α-cristobalite SiO2(101) with 2.4 OSiMe3 and 2.4 OH per nm², C atom (in a molecule with no bond to the surface; bonded to 2 H, O and C; one of 4 alike) of intact adsorbed Si(OEt)4, coverage 0.61 per nm² by r2SCAN ΔSCF on r2SCAN+rVV10 geometries (remark: not checked against measurements; one of several forms of this termination) -> core-level C 1s binding-energy shift relative to C bonded to 2 H, O and C in gaseous Si(OEt)4 -0.64 eV, initial-state part of the C 1s shift (relative to C bonded to 2 H, O and C in gaseous Si(OEt)4) 0.24 eV, final-state (screening) part of the C 1s shift (relative to C bonded to 2 H, O and C in gaseous Si(OEt)4) -0.88 eV
(0001)-oriented hexagonal La2O3 with a hydroxylated surface carrying 10.0 OH sites per nm², C atom (in C7H12NOZr; bonded to H, 2 C and Zr; one of 5 alike) of the adsorbed product of the step O-Zr(C5H5)(NMe2)2* + H2O → O-Zr(C5H5)(NMe2)(OH)* + HNMe2 (earlier: ZrCp(NMe2)3 binds at O-H and loses NMe2 as HNMe2), surface concentration Γ = 0.83 nm⁻² by PBEsol ΔSCF on r2SCAN+rVV10 geometries (remark: not checked against measurements; one of several forms of this termination; the surface is metastable, as it has a lower form; the product may have lower forms; a little less sure, as it converged slowly) -> C 1s BE shift referenced to C bonded to H, 2 C and Zr in gas-phase ZrCp(NMe2)3 -1.72 eV